Task: estimate the r2SCAN+SOC result for a V_{Sn}^{0} center (site 4 of 8) in ordered Sn0.5Ge0.4375Si0.0625 (P3m1) (48-atom host supercell, chemical potentials taken from the elemental phases) (remark: doubtful: it includes the strain energy of another functional's geometry).
Answer: defect formation energy 1.01 eV

Q: What does HISS+SOC give for the (001) surface of Pb2PdCl6 (P21/c) (16.1 Å film)?
A: The electron affinity is 4.17 eV.

Q: What does HSE06 give for the (010) surface of CoNi2Te2 (Ibam) (t_film = 10.4 Å)?
A: The density of states within about 0.2 eV of the Fermi level is 0.317 states/eV per atom.

Q: What does HSE06 give for a neutral Ti vacancy in cubic Rb2TiF6 (Fm-3m) (36-atom cell, from the pure elements) (remark: doubtful: it includes the strain energy of another functional's geometry)?
A: The defect formation energy is 20.88 eV.